Calculated properties

ZrGa2Al [I-4m2] by SCAN -> near-Fermi-level density of states (DOS, window half-width ≈ 0.2 eV) 0.272 states/eV per atom, mean magnitude of the group velocity on the Fermi surface 7.579 10⁵ m/s
As1 Ga2 In2 P3 [R3m, No. 160] by r2SCAN -> min. optical phonon freq. at Γ (imag. as negative) 41.10 cm⁻¹
θ-MnN [I4/mmm, No. 139], biaxial ε∥ = +1.6%, (001) plane by PBEsol -> total magnetic moment per atom 0.00 μB per atom
Ag2 Al2 La1 [I4/mmm, No. 139], biaxial ε∥ = +1.5%, (110) plane by PBEsol -> volume 21.2 A^3/atom